Q: What does r2SCAN+rVV10 give for CO adsorbed on bare RuAl(110) (coverage 1.00 per nm², intact)?
A: The length of the shortest adsorbate-to-surface C-Ru bond is 1.87 angstrom and the largest Δd(C-O) on adsorption is 0.026 angstrom.

Task: estimate the HSE06 result for C on Si's site next to interstitial Co in diamond cubic Si (space group Fd-3m) (charge 0, spin 1/2, about C2v symmetry, nucleus: Si with 4 Si at 2.35 to 2.40 Å and 1 Co at 2.50 Å, 2.5 Å from the atom with the most spin) (remark: the isotropic part lacks core polarization).
Answer: ²⁹Si isotropic hyperfine coupling constant -3.72 MHz and ²⁹Si anisotropic HFCC A_aniso (A∥ = A_iso + 2A_aniso) 1.41 MHz

Q: What does HSE06 give for the boron-boron pair (B_Si–B_Si) in alpha-quartz silicon dioxide (space group P3_221) (charge -1, spin 1/2, about C1 symmetry, nucleus: B with 4 O at 1.43 to 1.59 Å, part of the defect, 1.59 Å from the atom with the most spin) (remark: in a test radical the isotropic part was over 25% off the all-electron value)?
A: The smallest-magnitude principal value of the ¹¹B hyperfine tensor is -9.27 MHz, the intermediate-magnitude principal value of the ¹¹B hyperfine tensor is -18.2 MHz, the largest-magnitude principal value of A(¹¹B) is -19.9 MHz and the core-polarization correction to the ¹¹B Fermi-contact hyperfine coupling is 1.72 MHz.

Q: What does r2SCAN + Boltzmann transport with electron-phonon scattering give for D022 Al3Ta (space group I4/mmm) (remark: this method missed its lab check on Hall coefficients for a constant mean free path; the functionals disagree on the Hall coefficient's sign)?
A: The ordinary Hall coefficient for B ∥ a and ω_cτ ≪ 1 at 295 K (R_H < 0 for electrons) is -43.1 ×10⁻¹⁰ m³/C, the R_H (ordinary, B → 0, B ∥ c, T = 295 K, negative if electron-like) is 85.2 ×10⁻¹⁰ m³/C and the direction-averaged ordinary low-field Hall coefficient R_H at 295 K (negative for electrons) is -0.358 ×10⁻¹⁰ m³/C.